Calculated properties

Formula  Space group  System  Theory  Remark  Result
Al4P3As (010) surface  Cm  7.8 Å film  PBE+D3(BJ)  doubtful: it includes the strain energy of another functional's geometry  surface energy per unit area 1.14 J m-2
Si5GeP6  -  sheet  PBEsol+D3  doubtful: the result may have an error that comes from the set-up or the analysis  ionization potential (IP) 5.68 eV
HfNbTi2O8  Cmm2  -  hybrid DFT (HSE06)  -  theoretical bandgap energy 0.00 eV
Pb3S2Se  P-1  neutral Se-on-Pb antisite (next to 5 S and 1 Se), 36-atom cell  PW91  doubtful: the moment doesn't fit the electron count, so bands are partly filled on this k-mesh  total spin magnetic moment of the cell 0.689 Bohr magnetons; maximum local spin moment 0.205 Bohr magnetons
Li3Mg2 (001) surface  C2/m  8.9 Å film  PBEsol+D3(BJ)  -  density of states N(E) averaged over approximately EF ± 0.2 eV 0.526 states/eV per atom
CdHg5S6  Pm  -  DFT (PBE)  -  average distance from S to its 4 nearest neighbors 2.590 Å
In2AlGaSb4  I-4  -  DFT (PBEsol)  -  E_f -0.09 eV atom⁻¹
Pd2Au3  C2/m  -  PET-OMat-S (machine-learned potential)  -  cell volume per atom 16.8 Å³/atom
Ag5In3  P-3m1  point defect Pb_Ag (site 2 of 3), 1 in 20  DFT (PBE)  doubtful  substitution energy E_sub 0.16 eV
As4S3Se3  -  sheet  DFT (LDA)  doubtful  ionization potential (IP) 5.50 eV
TiSiC2  P3m1  substitutional vanadium impurity at the Ti site (site 2 of 3), 1 in 9  DFT (PBEsol)  -  lattice parameter a 3.164 Å; c-axis length 15.88 Å; average of the 4 shortest interatomic distances from the doping site 1.908 Å; relative change in mean atomic volume -0.778 %
In2GaAs3 (010) surface  Cc  19.0 Å film  vdW-DF-C09  -  ionization potential (IP) 4.88 eV
Na2LiF3 (10-10) surface  P-3m1  11.0 Å film  WC  -  surface energy per unit area 0.81 J m-2
L10 PdPt (101) surface  -  9.1 Å film  PET-MAD-S 1.6 (machine-learned potential)  -  surface energy per unit area 1.63 J m-2
CdMgZn2S2Se2  P2  -  PET-OMat-S (machine-learned potential)  -  shear modulus (VRH average) 22.49 GPa; E_Hill 59.32 GPa; ω_max(Γ) of the simulation cell 320.0 cm^-1; energy relative to the composition-weighted average of CdZn3S2Se2 and CdMg3S2Se2 in their Cmm2 forms 4.620 meV per atom; Poisson's ratio (Hill) 0.319; longitudinal wave speed cL in a polycrystal 4.475 km/s
L12 AgAu3  Pm-3m  -  DFT (PBEsol)  -  lattice parameter a 4.074 Å